Calculated properties

Formula & Functional & Result \\
\hline
oxygen adlayer on a Rh(111) slab at +2% strain with the second metal layer replaced by Ir & the mean of r2SCAN and BEEF-vdW & O adsorption energy at 1/4 ML -1.99 eV; energy of swapping the top two layers under oxygen 0.24 eV/atom \\
oxygen on the (0001) face of rhenium subjected to -0.4% strain & r2SCAN (our DFT code, cutoff ev: 450, free layers: 4, k points: 16, layers: 8) & O adsorption energy at 1/4 ML -3.83 eV; change in work function at 1/4 ML 0.08 eV \\
O$_{ads}$ on (111)-oriented Au & HSE06 (our DFT code, free layers: 3, k points: 16, layers: 7, vacuum ang: 18) & O adsorption energy at 1/4 ML 0.27 eV; change in work function at 1/4 ML 0.62 eV \\
O* on the Pt(111)-supported Ir monolayer with -3% applied strain & HSE06 (our DFT code) & O adsorption energy at 1/4 ML -2.14 eV; O adsorption energy from 1/4 to 1/2 ML -1.73 eV; change in work function at 1/4 ML 0.23 eV \\
oxygen on the (111) face of palladium subjected to +10% strain & HSE06 (our DFT code, free layers: 4, layers: 6) & O adsorption energy at 1/4 ML -1.46 eV; change in work function at 1/4 ML 0.46 eV \\
chemisorbed O on 1 ML of Pt on Cu-covered Pd(111) & RPA (VASP, free layers: 2, k points: 16, layers: 4) & O adsorption energy at 1/4 ML -0.78 eV; O adsorption energy from 1/4 to 1/2 ML -0.11 eV \\
chemisorbed O on 1 ML of Rh on Os-covered Re(0001) & the mean of r2SCAN and BEEF-vdW & O adsorption energy at 1/4 ML -1.97 eV; change in work function at 1/4 ML 0.59 eV; energy of swapping the top two layers under oxygen 0.043 eV/atom \\
oxygen adlayer on an Os(0001) slab at +4% strain with the second metal layer replaced by Pd & the mean of r2SCAN and BEEF-vdW & O adsorption energy at 1/4 ML -3.37 eV; change in work function at 1/4 ML -0.18 eV; energy of swapping the top two layers under oxygen -0.29 eV/atom \\
oxygen adlayer on a Co(0001) slab at -4.5% strain with the second metal layer replaced by Ni & the mean of r2SCAN and BEEF-vdW & O adsorption energy at 1/4 ML -2.40 eV; O adsorption energy from 1/4 to 1/2 ML -1.27 eV; energy of swapping the top two layers under oxygen 0.15 eV/atom \\
oxygen on a monolayer of Mo on Rh on Ir(111) at +0.8% strain & HSE06 (our DFT code, free layers: 2, k points: 18, layers: 4) & O adsorption energy at 1/4 ML -4.45 eV; change in work function at 1/4 ML -0.23 eV \\
oxygen on a monolayer of Al on Ir(111) at +4% strain & the mean of r2SCAN and BEEF-vdW & O adsorption energy at 1/4 ML -4.92 eV; O adsorption energy from 1/4 to 1/2 ML -4.98 eV; O adsorption energy from 1/2 to 1 ML -5.36 eV; change in work function at 1/4 ML 0.09 eV; upright O vibration at 1/4 ML 465 cm⁻¹; energy of swapping the top two layers under oxygen 0.99 eV/atom \\
chemisorbed O on 1 ML of Ir on Pt-covered Os(0001) & HSE06 (our DFT code, free layers: 2, layers: 4) & O adsorption energy at 1/4 ML -2.33 eV; change in work function at 1/4 ML 0.20 eV \\
O* on the Ir(111)-supported Ru monolayer with +8% applied strain & r2SCAN (VASP, free layers: 2, k points: 12, layers: 4) & O adsorption energy at 1/4 ML -3.67 eV; O adsorption energy from 1/4 to 1/2 ML -2.71 eV \\
oxygen on +0.6%-strained Re_ML/Os/Ru(0001) & the mean of r2SCAN and BEEF-vdW & O adsorption energy at 1/4 ML -3.41 eV; O adsorption energy from 1/4 to 1/2 ML -3.29 eV; O adsorption energy from 1/2 to 1 ML -2.99 eV; change in work function at 1/4 ML 0.01 eV; upright O vibration at 1/4 ML 547 cm⁻¹; energy of swapping the top two layers under oxygen 0.28 eV/atom \\
oxygen on +0.6%-strained Ti_ML/Ir/Pt(111) & the mean of r2SCAN and BEEF-vdW & O adsorption energy at 1/4 ML -6.67 eV; change in work function at 1/4 ML 0.18 eV; energy of swapping the top two layers under oxygen 0.96 eV/atom \\
oxygen on a monolayer of Pd on Rh on Ir(111) at +1% strain & the mean of r2SCAN and BEEF-vdW & O adsorption energy at 1/4 ML -1.03 eV; O adsorption energy from 1/4 to 1/2 ML -0.42 eV; O adsorption energy from 1/2 to 1 ML 0.77 eV; change in work function at 1/4 ML 0.77 eV; upright O vibration at 1/4 ML 440 cm⁻¹; energy of swapping the top two layers under oxygen -0.090 eV/atom \\